compound  symmetry  method  result
Pb2SnO4  P42/mbc  r2SCAN+SOC  VB spin splitting 0.00 meV; spin-splitting parameter α of the valence band 0.00 eV Å; CB spin splitting 0.00 meV; CB spin-splitting coefficient α 0.00 eV Å
Ag2Cl6LiZn  No. 1  DFT (r2SCAN)  Ag-4d N(EF) per eV per Ag atom 0.63; Zn-3d N(EF) per eV per Zn atom 0.007; Cl-3p N(EF) per eV per Cl atom 0.30
GeMgRh2  No. 123  DFT (r2SCAN)  average Bader charge of Mg 1.62 e; average Bader charge of Rh -0.91 e; average Bader charge of Ge 0.20 e
Pt3Ti5  No. 115  DFT (r2SCAN)  stiffness matrix element C11 311 GPa; stiffness matrix element C12 125 GPa; stiffness matrix element C13 117 GPa; stiffness matrix element C33 364 GPa; stiffness matrix element C44 73.3 GPa; stiffness matrix element C66 64.1 GPa